Simulation summary

Au/Pt(111) (single adatom, 1.5% biaxial compression) by RPBE (remark: the same calculation in r2SCAN+rVV10 missed its lab check on metal adatoms) -> adatom adsorption energy E$_{ads}$ (gas-phase atom as zero, negative if bound) -2.214 eV